When CF2 adsorbed on fluorinated α-Al2O3(0001), with 15.3 bridging F per nm² (coverage 0.73 per nm², intact) is calculated with RPBE-D3//r²SCAN+rVV10 (remark: not checked against measurements), the adsorption energy (negative if bound) is -0.10 eV.
When CO adsorption on Si(100)-2×1 with a single F on each atom of every dimer (coverage 0.85 per nm², intact) is calculated with rev-vdW-DF2//r²SCAN+rVV10 (remark: not checked against measurements; at best metastable, as a reacted form is lower in r2SCAN+rVV10), the adsorption energy (negative if bound) is -0.21 eV.
When SiH4 adsorbed on F-bearing α-quartz SiO2(0001) (9.7 F per nm²) (coverage 0.70 per nm², intact) is calculated with ωB97M-V//r²SCAN+rVV10 (remark: not checked against measurements), the adsorption energy (negative if bound) is -0.18 eV.
When InCl3 on fluorinated monoclinic HfO2(-111) with 18.3 F/nm² (coverage 0.76 per nm², intact) is calculated with r²SCAN+rVV10 (remark: not checked against measurements; partly dissociated, with a bond stretched by over 18%; counts from the monomer, though the vapour can be largely dimers; the surface is metastable, as it has a lower form; a bond of the surface opens), the adsorption energy (negative if bound) is -1.23 eV.